- a free-standing (111) film of 5 cation layers cut from polar orthorhombic (Pca21) ZrO2, polar axis c, with 4 × (O replaced by NH) on each face per 46 Å² cell: r2SCAN+rVV10 (remark: not checked against measurements) average bond length of 3-fold coordinated O at the positive polar surface 2.15 Å, average Bader charge of O_3c on the P+ surface -1.36 e, average bond length of 4-fold coordinated O at the positive polar surface 2.21 Å, average Bader charge of O_4c on the P+ surface -1.36 e
- unsupported (011) nanosheet comprising 8 cationic layers of orthorhombic Pca21-HfO₂, polar along c, each face carrying 3 H₂O per 37 Å² surface cell: r2SCAN+rVV10 (remark: not checked against measurements) average bond length of 3-fold coordinated O at the positive polar surface 2.08 Å, average Bader charge of O_3c on the P+ surface -1.30 e, average length of the bond from OH to its 1 coordinating metal ion at the positive polar termination 2.10 Å, avg. Bader partial charge of OH (bound to 1 cation, positive polar surface) -0.70 e, average cation–OH bond length for 2-fold coordinated OH on the positive polar surface 2.17 Å, mean q_Bader of OH bound to 2 cations (P+ surface) -0.71 e
- a free-standing (112) film of 8 cation layers cut from tetragonal (P42/nmc) Hf0.5Zr0.5O2, indexed on a 3.6 × 3.6 × 5.2 Å cell, Hf and Zr in alternate planes, with 5 H2O taken up on each face per 37 Å² cell: r2SCAN+rVV10 (remark: not checked against measurements; the film left that phase as it relaxed, and what it became depends on the search) ⟨dM–O⟩ for surface μ_3-O 2.09 Å, mean Bader charge qB of μ_3-O at the surface -1.31 e, avg. M–OH bond length (surface OH, bound to 1 cation) 2.13 Å, average Bader charge on surface OH species coordinated to 1 metal atom -0.69 e, mean bond distance from surface OH to its 2 neighbouring cations 2.19 Å, mean QTAIM charge of surface OH with 2 nearest-neighbour cations -0.70 e
- a free-standing (01-12) film of 8 cation layers cut from α (corundum, R-3c) Al2O3, indexed on a 4.8 × 4.8 × 13.0 Å cell, with 3 H2O taken up on each face per 24 Å² cell: r2SCAN+rVV10 (remark: not checked against measurements) ⟨dM–O⟩ for surface μ_3-O 1.86 Å, mean Bader charge qB of μ_3-O at the surface -1.64 e, ⟨dM–O⟩ for surface μ_4-O 1.92 Å, mean Bader charge qB of μ_4-O at the surface -1.68 e, avg. M–OH bond length (surface OH, bound to 1 cation) 1.85 Å, average Bader charge on surface OH species coordinated to 1 metal atom -0.78 e